First-principles data

compound  case  functional  remark  Maxwellian EII rate coefficient at kT_e = 2 eV [m³/s]  Maxwellian EII rate coefficient at kT_e = 3 eV [m³/s]  Maxwellian EII rate coefficient at kT_e = 5 eV [m³/s]  Maxwellian EII rate coefficient at kT_e = 10 eV [m³/s]
gaseous InH2(NEt2)  name: (diethylamido)dihydridoindium  binary-encounter-Bethe (BEB) theory on Hartree-Fock orbitals with an ωB97M-V threshold  not checked against measurements  6.6e-16  4.3e-15  2.5e-14  1.2e-13
gaseous SiCl3(OSiH3)  name: trichloro(siloxy)silane  binary-encounter-Bethe (BEB) theory on Hartree-Fock orbitals with an ωB97M-V threshold  not checked against measurements  1.6e-16  1.9e-15  1.6e-14  1e-13
gaseous MoCl5(NH2)  name: amidopentachloromolybdenum  binary-encounter-Bethe (BEB) theory on Hartree-Fock orbitals with an ωB97M-V threshold  not checked against measurements; Hartree-Fock's electronic state may differ from DFT's  3.1e-16  3.2e-15  2.5e-14  1.4e-13
gaseous BH3(NMe3)  name: trihydrido(trimethylamine)boron  binary-encounter-Bethe (BEB) theory on Hartree-Fock orbitals with an ωB97M-V threshold  not checked against measurements  2.9e-16  2.4e-15  1.6e-14  9e-14
gaseous TeI3  name: tellurium triiodide  binary-encounter-Bethe (BEB) theory on Hartree-Fock orbitals with an ωB97M-V threshold  not checked against measurements  1.2e-15  8.4e-15  4.5e-14  1.9e-13
gaseous MoHCl  name: chlorohydridomolybdenum  binary-encounter-Bethe (BEB) theory on Hartree-Fock orbitals with an ωB97M-V threshold  not checked against measurements; Hartree-Fock's electronic state may differ from DFT's  3.5e-16  2.6e-15  1.6e-14  7.3e-14
gaseous RhCl(CO)  name: carbonylchlororhodium  binary-encounter-Bethe (BEB) theory on Hartree-Fock orbitals with an ωB97M-V threshold  not checked against measurements; Hartree-Fock's electronic state may differ from DFT's; a ground state's spin is unsure  3e-16  2.4e-15  1.5e-14  7.5e-14
gaseous SiCl3I  name: trichloroiodosilane  binary-encounter-Bethe (BEB) theory on Hartree-Fock orbitals with an ωB97M-V threshold  not checked against measurements  4.2e-16  3.6e-15  2.4e-14  1.2e-13
gaseous Ca(OH)  name: hydroxocalcium  binary-encounter-Bethe (BEB) theory on Hartree-Fock orbitals with an ωB97M-V threshold  not checked against measurements  3.9e-15  1.3e-14  3.6e-14  9.2e-14
gaseous WO2(OH)2  name: dihydroxodioxotungsten  binary-encounter-Bethe (BEB) theory on Hartree-Fock orbitals with an ωB97M-V threshold  not checked against measurements; Hartree-Fock's electronic state may differ from DFT's  6.4e-17  7.7e-16  7e-15  4.8e-14
gaseous RuBr2(CO)3  name: dibromotricarbonylruthenium  binary-encounter-Bethe (BEB) theory on Hartree-Fock orbitals with an ωB97M-V threshold  not checked against measurements; Hartree-Fock's electronic state may differ from DFT's  6.4e-16  4.8e-15  2.8e-14  1.4e-13
gaseous ReBr4  name: rhenium tetrabromide  binary-encounter-Bethe (BEB) theory on Hartree-Fock orbitals with an ωB97M-V threshold  not checked against measurements; Hartree-Fock's electronic state may differ from DFT's  5e-16  4.3e-15  2.8e-14  1.4e-13